First-principles data

Q: What does GGA-PBEsol give for In substituting for Mg in MgZnO2 in P4/mmm (1 in 8)?
A: The energy of substitution is 4.51 eV.

Task: estimate the DFT-LDA result for a Zn-for-In substitution (Zn<sub>In</sub>) (site 1 of 2) in ordered In<sub>0.5</sub>Ga<sub>0.5</sub>P in R3m (1/8 substitution) (remark: doubtful: it includes the strain energy of another functional's geometry).
Answer: energy of substitution 0.23 eV